| Formula | Symmetry | System | Method | Result |
|---|---|---|---|---|
| tetragonal GaAlNi$_{2}$Mn$_{2}$Nb$_{2}$ | P-4m2 | - | r2SCAN | V/N 13.2 Å3/atom |
| Sc5In2Al | I4/mmm | (100) surface, 11.1 Å film | HSE06 | electron work function 3.63 eV |